Calculated properties

Q: What does hybrid DFT (HSE06) give for Re on Si's site in 4H-SiC (P63mc) (4H polytype, charge +2, spin 1/2, on the quasi-cubic site of Si, about C1 symmetry, nucleus: Re with 4 C at 1.94 to 1.95 Å, part of the defect and with the most spin) (remark: transition-metal guests' couplings missed their lab check; the orbital term is left out, and may be large)?
A: The anisotropic ¹⁸⁷Re hyperfine constant b (A∥ = a + 2b) is -166 MHz.

Q: What does rev-vdW-DF2 on r2SCAN+rVV10 geometries give for the reaction Si-CH3 + CH3OH → Si-OCH3 + CH4 of one molecule with one Si-CH3 bond in hydrogenated amorphous silicon carbide (SiC:H) with 42% H (modelled as Si40C44H60) (mean over 3 typical bonds) (remark: barely checked against measurements; the glass is a bond-switching model; probably about 0.2 eV too low, to judge by coupled cluster on molecules)?
A: The E(TS) − E(free molecule) − E(empty glass) is 2.57 eV and the E_a (from the molecule's lowest state next to the bond) is 2.07 eV.

Task: estimate the HSE06+rVV10 on r2SCAN+rVV10 geometries result for one cadmium atom on an unsupported 1T-phase SnS2 monolayer with one sulfur vacancy on the upper side (relaxed adsorption geometry, approach from above, periodic sheet of 47 atoms).
Answer: energy of the highest occupied state referenced to the atom-side vacuum level -5.52 eV and bottom empty electronic level, measured from the vacuum level on the side where the atom sits -4.72 eV

Q: What does harmonic transition-state theory on RPBE//rev-vdW-DF2 give for the reaction SiH2I2* → SiH2I* + I* on Ru/Si-terminated CsCl-type RuSi(110) precovered with 7.2 Cl per nm² (0.97 nm² cell) (remark: the surface itself rearranges; any barrier to entering the layer is left out; only an estimate, as no saddle converged)?
A: The log10 γ (reaction probability per gas-phase collision with the surface, no blocking by the layer, 300 °C) is -19.0.

Q: What does r2SCAN+rVV10 on rescaled r2SCAN geometries give for O trapped at a vacancy of N in niobium mononitride (NbN) (P-6m2, #187) (6 Nb and 2 N around the oxygen atom) (remark: not checked against measurements)?
A: The binding energy of interstitial oxygen to the vacancy excluding ZPE (positive for attraction) is 6.28 eV and the trapping energy of interstitial oxygen at the vacancy (positive if trapping is favourable, including r2SCAN zero-point energy) is 6.32 eV.

Task: estimate the rev-vdW-DF2 result for the reaction Ru(acac)3* → Ru(CH3C(O)CHC(CH2)O)(acac)2* + H* on Ru(0001) predosed with 5.7 CO per nm² (1.59 nm² cell, acac: acetylacetonate) (remark: this method missed its lab check on clean surfaces' barriers).
Answer: activation energy from the adsorbed reactant 0.26 eV and ΔE_TS relative to the clean surface (gas-phase reference for both) 0.27 eV

Task: estimate the RPBE result for Cl diffusion along the Σ7 (321)[-111] symmetric tilt grain boundary in bcc Mo (remark: the same calculation in r2SCAN missed its lab check).
Answer: ΔE_sub of Cl relative to the most stable Cl state there 0.18 eV, energy of the Cl–vacancy pair on the Mo lattice sites above the Cl ground-state configuration there 0.79 eV and interstitial or interstitialcy Cl defect energy, with the most stable Cl state there as zero 0.00 eV

Q: What does HSE06 ΔSCF give for an Al atom (bonded to 4 O at 1.75 to 1.83 Å; 2.4 Å from the defect's centre; 2.3 Å into the amorphous Al2O3 from the interface) at an O vacancy with added 2 H (charge +2; 0.6 Å into the amorphous Al2O3 from the interface) in a stack of amorphous Al2O3 film on a β-Ga2O3(-201) substrate (remark: atoms' shifts narrowly missed their lab check; one small model of the interface; the glass has partly ordered; atoms move off their sites; the frozen core made Al's shifts 12% off in test molecules)?
A: The Al 2p chemical shift from the average binding energy in the bulk-like region of the amorphous Al2O3 in the absence of the defect is 1.38 eV.

Q: What does DFT (r2SCAN) give for a vacancy on the Al sublattice adjacent to the C interstitial (V_Al–C_i) in Cu2Al3 (P-3m1, #164) (vacant Al 1a site) (remark: not checked against measurements; a lower pair with a displaced host atom isn't counted; only metastable, as the same atoms are lower as a pair)?
A: The formation energy above that of the most favorable C site, at the Cu-rich extreme where the formation energy of a native defect falls to zero is 1.82 eV, the formation energy above that of the most favorable C site, at the Al-rich extreme where the formation energy of a native defect falls to zero is 2.61 eV and the ΔE_f relative to the most stable C site (midpoint chemical potentials) is 2.21 eV.

Task: estimate the optB88-vdW//rev-vdW-DF2 result for the reaction Co(iPr-dad)2* → Co(iPr-dad)* + iPr-dad* on Si-terminated CoSi2(111) precovered with 6.1 H per nm² (1.49 nm² cell, iPr-dad: 1,4-diisopropyl-1,4-diazabutadiene) (remark: the same calculation in rev-vdW-DF2 missed its lab check on clean surfaces' barriers; a structure isn't fully relaxed; any barrier to entering the layer is left out).
Answer: apparent activation energy relative to the gas-phase reactant -0.49 eV

Q: What does a mean-field microkinetic model on optB88-vdW//rev-vdW-DF2 (worse than guessing on published processes) give for thermal ALD of NiSi on Ni/Si-terminated NiSi(010) (axes b < a < c) from Ni(CH2CHCH2)Cp, then SiH3Cl (doses: 10 Pa for 2 s then 100 Pa for 10 s, with 5 s purges) (remark: this model missed its lab check; growth from the precursor alone may be false; the precursor already loosens a ligand as it lands; the model has no sink for the precursor's carbon, so any that stays limits growth; some by-products' volatility is assumed; saturation is unsure, as dense layers rebuild the surface; self-limited growth, off the film's composition, with solid SiC favoured; not yet steady)?
A: The net Ni growth per cycle at 100 °C is 4.5 atoms/nm², the net Si growth per cycle at 100 °C is 7.0 atoms/nm², the net Ni growth per cycle at 300 °C is 0.35 atoms/nm² and the net Si growth per cycle at 300 °C is 0.70 atoms/nm².

Task: estimate the ωB97X-D3(BJ) result for the product complex for the gas-phase abstraction reaction Ta(CH3)3Cl2 + CF3 → Ta(CH2)(CH3)2Cl2 + CHF3 (doublet spin state).
Answer: entropy minus the summed entropies of the isolated reactants, all at 1 bar and 298 K -125.0 J/(mol K), sum of Hirshfeld atomic charges Σq over the fragment from reactant 1 0.05 e and total spin population on the atoms of the first reactant 1.00

Q: What does DFT (r2SCAN) give for cubic SrTiO3 (Pm-3m) with W on 3.7% of the Ti sites (6.2×10²⁰ cm⁻³) (periodic array of neutral dopants, at the undoped r2SCAN lattice, no spin-orbit coupling) (remark: the same calculation in HSE06 missed its lab check)?
A: The rigid-band electron optical effective mass of the undoped host at equal carrier density is 0.743 m₀ and the unscreened plasma frequency ħω_p (rigid-band model of the undoped host, same electron density) is 1.52 eV.

Task: estimate the DFT-PBEsol result for the band of the Si-O stretch of OH bonded to Hf and Si (one mode per cell) at the reacting site before the step O-HfCl3* + H → O-HfCl2* + HCl (earlier: HfCl4 binds at O-H and loses Cl as HCl) on α-cristobalite SiO2(101) with a single-silanol density of 4.9 nm⁻² (cell covering 1.6 square nanometres) (remark: not checked against measurements; less sure, as it couples to atoms that were held; rough, from few k-points).
Answer: integrated IR absorption intensity per cell, summed over both in-plane polarisations 500 km/mol

Q: What does r2SCAN+rVV10 give for HNMe2 adsorbed on graphite(0001) (molecularly adsorbed at 0.77 per nm²)?
A: The total Bader charge summed over the adsorbate atoms, net of nuclear charge is 0.01 e and the ΔΦ is -0.29 eV.

Task: estimate the DFT (r2SCAN) result for an O atom (bonded to 1 In and 2 Ga; 2.30 Å from the defect) at interstitial H (charge -1; as a hydroxyl; nearest metals Ga at 2.5 Å, In at 2.6 Å, In at 2.6 Å, Ga at 2.6 Å and In at 3.1 Å) in amorphous In-Ga-Zn oxide (In:Ga:Zn = 3:1:1) (remark: not checked against measurements; a learned potential made the glass; metals trap two of the electrons, and in HSE06 such forms are almost never as stable as charge +1; without the cell's charged background, about 0.2 eV higher per unit of positive charge; with the core hole its sign may differ).
Answer: initial-state O 1s core-level shift (CLS) from the mean O binding energy in the defect-free film 0.19 eV and initial-state chemical shift of the O 1s XPS binding energy from the same atom's defect-free value 0.97 eV

Task: estimate the PBEsol on HSE06 geometries result for O on N's site next to Ti on Al's site in wurtzite AlN (P63mc) (charge -1, spin 3/2, about C1 symmetry, nucleus: Al with 4 N at 1.85 to 1.90 Å, 5.23 Å from the atom with the most spin).
Answer: ²⁷Al nuclear quadrupole coupling constant (NQCC) 2.35 MHz and N↑ − N↓ in the atom's Voronoi cell 0.016 electrons

Task: estimate the HSE06 on r2SCAN geometries result for an O atom (bonded to 3 In; 3.80 Å from the defect) at interstitial H (charge +1; as a hydroxyl; nearest metals Ga at 2.4 Å, In at 2.6 Å, In at 2.7 Å, In at 2.9 Å and Ga at 3.1 Å) in a-In-Ga-O (cation ratio In:Ga = 1:2) (remark: such values missed their lab check; a learned potential made the glass).
Answer: ¹⁷O quadrupole coupling C_Q (eQV_zz/h) 5.57 MHz

Q: What does DFT (r2SCAN) give for an O atom (bonded to 2 Ga and 1 Zn at 1.86 to 1.99 Å) in amorphous 3:2:1 indium-gallium-zinc oxide (pristine, quenched model 3) (remark: such values missed their lab check; a learned potential made the glass)?
A: The ¹⁷O quadrupole coupling C_Q (eQV_zz/h) is 5.66 MHz and the electric-field-gradient (EFG) asymmetry η is 0.36.

Q: What does r2SCAN ΔSCF on r2SCAN+rVV10 geometries give for a surface Co atom (bonded to 9 Co, and to 2 C and Co of the adsorbate; 0.3 Å above the adsorbate-free surface's top heavy atom) beside the adsorbed product of the step CCTBA → CO* + C11H10Co2O5* (CCTBA dissociates at its Co-C bond) on pristine Co(0001) (adsorption density 1.19 nm⁻²) (remark: its lab check passed, but had no case like this; the product may have lower forms; about the mean of a spin-split line)?
A: The ΔBE(Co 2p3/2) vs. the substrate peak is -0.33 eV, the initial-state contribution to the substrate-referenced cobalt 2p3/2 binding-energy shift is -0.20 eV and the Co 2p3/2 final-state shift vs. the substrate line is -0.13 eV.

Q: What does ωB97X-D3(BJ) give for the product complex of the gas-phase ligand exchange Ta(CH3O)5 + SiH2Cl2 → Ta(CH3O)4Cl + SiH2ClOCH3 (singlet)?
A: The Ta-O bond length (bond that breaks during the reaction) is 2.19 Å, the Mayer bond order (MBO) of the Ta–O bond cleaved during the reaction is 0.40, the Si-Cl bond length (bond that breaks during the reaction) is 3.56 Å, the Mayer bond order (MBO) of the Si–Cl bond cleaved during the reaction is 0.00, the d(Ta–Cl) for the bond formed by the reaction is 2.42 Å and the Mayer bond order (MBO) of the Ta–Cl bond created during the reaction is 0.96.

Task: estimate the DFT (r2SCAN) result for a Ga atom (bonded to 5 O; 3.78 Å from the defect) at interstitial H (charge -1; as H on metal; nearest metals Ga at 1.7 Å, Zn at 1.9 Å, Zn at 2.6 Å, Ga at 3.1 Å and Ga at 3.3 Å) in amorphous 1:4:1 indium-gallium-zinc oxide (remark: not checked against measurements; a learned potential made the glass; usually not the lowest form at this charge; without the cell's charged background, about 0.2 eV higher per unit of positive charge; with the core hole its sign may differ).
Answer: initial-state Ga 1s core-level shift (CLS) from the mean Ga binding energy in the defect-free film -0.42 eV and initial-state chemical shift of the Ga 1s XPS binding energy from the same atom's defect-free value -0.41 eV

Q: What does DFT (r2SCAN) give for Zn2SnO4 (P4122) with Ce replacing 6.25% of the Zn atoms, i.e. 1.5×10²¹ Ce atoms per cm³ (neutral impurity under periodic boundary conditions, site surrounded by 4 O, site-symmetry group 2, cell held at the undoped r2SCAN lattice, without spin-orbit coupling) (remark: not checked against measurements)?
A: The net magnetisation per impurity atom is 1.03 μB, the on-site magnetic moment of cerium is 0.89 μB and the magnetic moment on the atoms neighboring Ce is -0.03 μB.

Q: What does r2SCAN on HSE06 geometries give for a substitutional Zr impurity at the Hf site adjacent to a substitutional Ta impurity at the Hf site (Zr_Hf–Ta_Hf) in ferroelectric orthorhombic hafnium dioxide (charge -1, spin 1, about C1 symmetry, nucleus: Hf with 7 O at 2.05 to 2.22 Å, 3.46 Å from the atom with the most spin) (remark: the electron may be partly the host's own)?
A: The N↑ − N↓ in the atom's Voronoi cell is 0.015 electrons.

Task: estimate the DFT (r2SCAN) result for a Zn atom (bonded to 4 O; 3.82 Å from the defect) at an O vacancy holding one H (charge -1; as H on metal; the missing O was bonded to 2 Ga and 2 Zn; nearest metals Ga at 1.8 Å, Zn at 2.1 Å, Zn at 2.1 Å, Ga at 2.4 Å and Ga at 3.3 Å) in amorphous Ga-Zn oxide (Ga:Zn = 2:1) (remark: such values missed their lab check; a learned potential made the glass; metals trap two of the electrons; includes a lasting rearrangement of the glass).
Answer: ⁶⁷Zn C_Q 9.0 MHz and electric-field-gradient (EFG) asymmetry η 0.50

Q: What does rev-vdW-DF2 give for the band of the symmetric Hf-N stretch of N bonded to two C and Hf (mixed with the rock of CH3 bonded to N; symmetric N-C stretch of CH3 bonded to N; one mode per cell) at the reacting site after the step Hf(NMe2)4 → Hf(NMe2)3* + NMe2* on bare Ge(100), with buckled dimers (p(2×2)) (1.3 nm² cell) (remark: the product may have lower forms)?
A: The ν̃_harm is 534 1/cm.

Task: estimate the ωB97X-D3(BJ) result for the reactant complex of the gas-phase protolysis AlCl3 + CH3CH2OH → Al(CH3CH2O)Cl2 + HCl (singlet).
Answer: Al-Cl bond length (bond that breaks during the reaction) 2.11 Å, Mayer bond order (MBO) of the Al–Cl bond cleaved during the reaction 1.13, H-O bond length (bond that breaks during the reaction) 0.97 Å, Mayer bond order (MBO) of the H–O bond cleaved during the reaction 0.92, d(Al–O) for the bond formed by the reaction 1.91 Å and Mayer bond order (MBO) of the Al–O bond created during the reaction 0.59

Task: estimate the RPBE result for an adsorbed Hf monomer at a type-B step (triangular microfacet) on Rh(111) (remark: the same calculation in r2SCAN+rVV10 missed its lab check on barriers).
Answer: terrace hopping barrier, upper terrace 0.294 eV, diffusion barrier for hopping along the lower step edge 0.363 eV, step-descent barrier by hopping, from the upper step edge 1.011 eV, ΔE_ES for the hopping mechanism, E_TS(descent) − E_TS(terrace) 0.840 eV, step-descent barrier by exchange, from the upper step edge 0.248 eV and ESB for descent by exchange (descent transition state relative to terrace transition state) 0.077 eV

Task: estimate the r2SCAN on HSE06 geometries result for a substitutional Y impurity at the La site adjacent to a substitutional Sr impurity at the La site (Y_La–Sr_La) in A-type lanthanum(III) oxide (charge 0, spin 1/2, about C1 symmetry, nucleus: O with 1 Y at 2.24 Å, 1 Sr at 2.45 Å, 2 La at 2.45 to 2.68 Å and 1 O at 2.49 Å, 2.49 Å from the atom with the most spin) (remark: a lower, rearranged state exists; in a test radical the isotropic part was over 25% off the all-electron value).
Answer: isotropic ¹⁷O hyperfine constant A_iso -61.2 MHz and axial component of the ¹⁷O hyperfine tensor, (A∥ − A_iso)/2 -59.8 MHz

Task: estimate the HISS result for La on Hf's site in HfZrO4 (Pc) (net spin 2 μB at charge +1 and 1 μB at charge 0) (remark: the same atoms are lower as another defect; such values missed their lab check).
Answer: 1D effective phonon energy ħΩ, charge +1, +1/0 CCD 28 meV, Franck–Condon shift d_FC in charge state 0, from the geometry of charge state +1 1.47 eV, Huang–Rhys factor in charge state 0, starting from the geometry of charge state +1 44, 1D effective phonon energy ħΩ, charge 0, +1/0 CCD 30 meV and PL band width W(0 K) for electron capture by the +1 state 0.57 eV

Task: estimate the DFT (r2SCAN) result for an In atom (bonded to 6 O; 3.89 Å from the defect) at an O vacancy (charge 0; the missing O was bonded to 2 In and 1 Ga; nearest metals Ga at 1.5 Å, In at 1.9 Å, In at 2.4 Å, In at 3.2 Å and Ga at 3.3 Å) in a-In-Ga-O (cation ratio In:Ga = 2:1) (remark: such values missed their lab check, which had only other elements; a learned potential made the glass).
Answer: ¹¹⁵In quadrupolar coupling constant C_Q -352 MHz and electric-field-gradient (EFG) asymmetry η 0.56

Q: What does PBE0-D3(BJ)/SMD//B3LYP-D4 give for H3O⁺-mediated hydrolytic cleavage of the Si–Si bond in the silicon model cluster SiH2(OH)-SiH3 in aqueous acid (extra explicit H2O: 3, etchant: 1 mol/L, pathway: direct, no adduct) (remark: this method missed its lab check; probably too high, as the hydronium must stay beside the bond)?
A: The Gibbs free energy of activation ΔG‡ at 25 °C for the greatest climb from the reactants or any previously reached minimum is 150.7 kJ/mol and the log10 of the per-bond transition state theory rate in s⁻¹ at 25 °C in 1 M etchant is -13.6.